Task: estimate the RPBE result for the hcp Ru(0001) / 4 atomic planes of hcp Ti(0001) / CsCl-type RuAl(110) junction (listed from the bottom up, matched at 12:10:6 surface cells, strained by up to 3.7%, each crystal's close-packed rows turned from the last one's by 27° then 21°) (remark: the same calculation in r2SCAN missed its lab check; an idealized interface; a lower electronic state may exist).
Answer: work of adhesion (between the lower Ru and the Ti) 4.42 J/m² and work of adhesion Wad between the Ti layer and the top RuAl layer 3.93 J m⁻²